Calculated properties

C24H32CdN4O14S2 [#2]; r2SCAN+rVV10; conduction-band effective mass: 21.00 m_e